First-principles data

Calculations on SrLa2AlC [P4/mmm] with GGA-PBEsol yield a volume of 27.6 Å³/atom.